Computed values

formula  space group  case  method  remark  result
diamond-cubic Ge  Fd-3m  S on Ge's site next to Sn on Ge's site, net spin 1 μB at charge +1 and 0 μB at charge 0  HSE  it has rearranged away from the named sites; one vibration describes it poorly; such values missed their lab check  effective phonon energy at charge +1, +1/0 configuration coordinate 16 meV; Huang–Rhys factor S for relaxation in charge state 0 from the geometry of charge state +1 9.6; effective phonon energy at charge 0, +1/0 configuration coordinate 15 meV
Si-I  -  (B_Si–Ga_Si) defect complex, spin-polarized, total moment 0 μB at charge state 0 and 1 μB at charge state -1  DD-r²SCAN  the spin is unsure; such values missed their lab check  effective phonon energy at charge 0, 0/-1 configuration coordinate 11 meV; relaxation energy in charge state -1, from the equilibrium geometry of charge state 0 0.37 eV; Huang–Rhys factor S for relaxation in charge state -1 from the geometry of charge state 0 21; effective phonon energy at charge -1, 0/-1 configuration coordinate 18 meV; free-to-bound emission linewidth at 0 K (electron capture in charge state 0) 0.16 eV
MgO  Fm-3m  Cd on Mg's site, net spin 1 μB at charge +1 and 0 μB at charge 0  HSE  such values missed their lab check  effective phonon energy at charge +1, +1/0 configuration coordinate 60 meV; relaxation energy in charge state 0, from the equilibrium geometry of charge state +1 0.90 eV; Huang–Rhys factor S for relaxation in charge state 0 from the geometry of charge state +1 12; effective phonon energy at charge 0, +1/0 configuration coordinate 68 meV; free-to-bound emission linewidth at 0 K (electron capture in charge state +1) 0.64 eV
bixbyite Y2O3  -  Ti_Y, Y site, CN = 6 (O), d_avg = 2.28 Å, M = 1 μB (q = +2), 0 μB (q = +1), metastable at q = +1  DD-r²SCAN  such values missed their lab check  effective phonon energy at charge +2, +2/+1 configuration coordinate 30 meV; relaxation energy in charge state +1, from the equilibrium geometry of charge state +2 1.50 eV; Huang–Rhys factor S for relaxation in charge state +1 from the geometry of charge state +2 43; effective phonon energy at charge +1, +2/+1 configuration coordinate 31 meV; free-to-bound emission linewidth at 0 K (electron capture in charge state +2) 0.52 eV